formula  case  method  remark  result
monoclinic Ga2O3 (β phase, C2/m) with a substitutional Ti density of 6.3×10²⁰/cm³ (1.67% of the Ga lattice sites)  periodic array of neutral dopants, site beside 6 O, at the undoped r2SCAN lattice, no spin-orbit coupling  DFT-r2SCAN  not checked against measurements; dopant states pin the Fermi level, so the carrier count is an estimate  electron–dopant scattering potential (rms matrix element × cell volume) for states 0.56 Å⁻¹ apart and 0.92 eV from the band edge 34 eV Å³
single Pd dopant replacing a host atom 4.6 Å under the Mo(100) surface  -  rev-vdW-DF2  this method missed its lab check on pure metals  E_f(Pd_Mo) with respect to solid Pd and Mo 0.78 eV